Calculated properties

Calculations on PbZn3O4 in No. 115 with revTPSS yield a formation energy from the elements of -1.19 eV/atom.